orthorhombic K2CdSn [Cmcm, orthorhombic], neutral Sn_i defect, 32-site supercell, all Δμ = 0 relative to the elemental phases by r2SCAN+D3(BJ)-ATM (remark: doubtful: it includes the strain energy of another functional's geometry) → E_f 1.06 eV
Ni2InBi [P-6m2], neutral Bi vacancy (site 1 of 2), 36-atom cell, from the pure elements by PET-OMAD-S (machine-learned potential) → E_f 2.05 eV
tetragonal ScHfCu [I4mm, tetragonal], neutral Hf_Sc defect, 27-site supercell, all Δμ = 0 relative to the elemental phases by PET-OMat-S (machine-learned potential) → E_f -0.18 eV
Fe11Co2Pt2Ni [Pmm2], neutral Ni-on-Pt antisite (next to 2 Co, 10 Fe and 2 Ni), 32-atom cell, from the pure elements by r2SCAN → E_f 0.59 eV
Ge3Sb2Se2Te4 [Cm], neutral Se-on-Sb antisite (site 2 of 2), 33-atom cell, from the pure elements by SG4 (remark: doubtful: it includes the strain energy of another functional's geometry) → E_f 0.99 eV
triclinic ordered Hg0.5Zn0.5Te [P1, triclinic], neutral Va_Te defect (site 2 of 6), 24-site supercell, all Δμ = 0 relative to the elemental phases by vdW-DF-cx (remark: doubtful: it includes the strain energy of another functional's geometry) → E_f 2.01 eV
monoclinic ordered Mg0.25Zn0.75S0.875Se0.125 [Cm, monoclinic], neutral Va_Mg defect (site 2 of 2), 32-site supercell, all Δμ = 0 relative to the elemental phases by MACE-MPA-0+D3(BJ) (machine-learned potential) → E_f 5.11 eV
orthorhombic ordered In0.125Ga0.25Al0.625N [C222, orthorhombic], neutral H_i defect, 32-site supercell, all Δμ = 0 relative to the elemental phases by MS2 (remark: doubtful: it includes the strain energy of another functional's geometry) → E_f 2.75 eV
tetragonal ZrTi2TaGe2 [P4mm, tetragonal], neutral Va_Ti defect, 24-site supercell, all Δμ = 0 relative to the elemental phases by vdW-DF-C09 (remark: doubtful: it includes the strain energy of another functional's geometry) → E_f 2.09 eV
monoclinic SrPdPO5 [C2/c, monoclinic], neutral Li_i defect, 32-site supercell, all Δμ = 0 relative to the elemental phases by MACE-MPA-0 (machine-learned potential) → E_f -2.71 eV
orthorhombic Sc3SeS2 [Immm, orthorhombic], neutral Va_Sc defect (site 2 of 2), 30-site supercell, all Δμ = 0 relative to the elemental phases by PBEsol → E_f 1.12 eV
tetragonal TiAu2Sn [P4/mmm, tetragonal], neutral Sn_Au defect, 32-site supercell, all Δμ = 0 relative to the elemental phases by HSE06 (remark: doubtful: it includes the strain energy of another functional's geometry) → E_f 0.09 eV
tetragonal MgAg2TiSe4 [I-4, tetragonal], neutral Va_Se defect, 32-site supercell, all Δμ = 0 relative to the elemental phases by HSE06 (remark: doubtful: it includes the strain energy of another functional's geometry) → E_f 3.09 eV
K3Ta2FeO9 [P-3m1], neutral O vacancy (next to 1 Fe and 1 Ta), 30-atom cell, from the pure elements by r2SCAN → E_f 0.95 eV
Ba2In7Al [P-4m2], neutral In-on-Al antisite, 40-atom cell, from the pure elements by r2SCAN → E_f -0.46 eV
cubic Sr3Ta4O12 [Im-3, cubic], neutral Va_O defect, 38-site supercell, all Δμ = 0 relative to the elemental phases by PBEsol → E_f 6.65 eV
orthorhombic Mo3ReS4Se4 [Imm2, orthorhombic], neutral Va_Mo defect (next to 3 S and 3 Se), 24-site supercell, all Δμ = 0 relative to the elemental phases by MACE-MPA-0 (machine-learned potential) (remark: doubtful: it includes the strain energy of another functional's geometry) → E_f 4.69 eV
tetragonal YZnRhGe2 [I-4m2, tetragonal], neutral Va_Y defect, 25-site supercell, all Δμ = 0 relative to the elemental phases by MACE-MPA-0 (machine-learned potential) → E_f 3.46 eV
K2NaTlI4 [P2/m], neutral O interstitial, 32-atom cell, from the pure elements by PBEsol → E_f 0.22 eV
tetragonal CaInN [P4/nmm, tetragonal], neutral Va_N defect, 24-site supercell, all Δμ = 0 relative to the elemental phases by HSE06 (remark: doubtful: it includes the strain energy of another functional's geometry) → E_f 0.05 eV
orthorhombic Ba3Ga2Si2 [Immm, orthorhombic], neutral Va_Ga defect, 35-site supercell, all Δμ = 0 relative to the elemental phases by HSE06 (remark: doubtful: it includes the strain energy of another functional's geometry) → E_f 1.90 eV
Mg7Zn [P-6m2], neutral Zn vacancy, 48-atom cell, Zn-rich by LDA (remark: doubtful: it includes the strain energy of another functional's geometry) → E_f 0.78 eV
tetragonal La2Rh3GaSi4 [P-4m2, tetragonal], neutral Va_Rh defect (4-fold site), 30-site supercell, all Δμ = 0 relative to the elemental phases by r2SCAN+SOC (remark: doubtful: it includes the strain energy of another functional's geometry) → E_f 1.47 eV
trigonal Fe5Rh [P-3m1, trigonal], neutral Va_Fe defect (site 3 of 3), supercell size: 36 atoms, chemical potential limit: Fe-rich by MS0 (remark: doubtful: it includes the strain energy of another functional's geometry) → E_f 1.90 eV
tetragonal ordered W0.75Mo0.25GeSi [P4mm, tetragonal], neutral Va_Ge defect (next to 1 Ge, 4 Si and 5 W), 48-site supercell, all Δμ = 0 relative to the elemental phases by PET-OMat-S (machine-learned potential) → E_f 1.69 eV
monoclinic ordered Mg0.5Zn0.5O [P2/m, monoclinic], neutral Va_O defect (next to 1 Mg and 5 Zn), 32-site supercell, all Δμ = 0 relative to the elemental phases by SevenNet-l3i5+D3(BJ) (machine-learned potential) → E_f 4.51 eV
tetragonal Mo6PtAl [P-4m2, tetragonal], neutral Al_Pt defect, 32-site supercell, all Δμ = 0 relative to the elemental phases by PBEsol → E_f -0.41 eV
trigonal CoPdAu2In [P3m1, trigonal], neutral Co_Au defect (8-fold site), 30-site supercell, all Δμ = 0 relative to the elemental phases by r2SCAN+rVV10 (remark: doubtful: it includes the strain energy of another functional's geometry) → E_f 1.08 eV
tetragonal CdHg2S3 [I-4m2, tetragonal], neutral Va_S defect (next to 2 Cd and 2 Hg), 30-site supercell, all Δμ = 0 relative to the elemental phases by SevenNet-0 (machine-learned potential) → E_f 1.50 eV
monoclinic Mg2ZnN2 [C2/m, monoclinic], neutral Mg_Zn defect, 40-site supercell, all Δμ = 0 relative to the elemental phases by r2SCAN+rVV10 → E_f -0.93 eV
triclinic Zr6B2CS3 [P-1, triclinic], neutral Va_S defect (site 1 of 2), 36-site supercell, all Δμ = 0 relative to the elemental phases by r2SCAN → E_f 3.94 eV
tetragonal Pt9NiSi5 [I-4m2, tetragonal], neutral H_i defect, 30-site supercell, all Δμ = 0 relative to the elemental phases by r2SCAN (remark: doubtful) → E_f 1.34 eV